Computed values

## TlSb2Se (P-1)
MGGAC results
calculated electronic band gap: 0.00 eV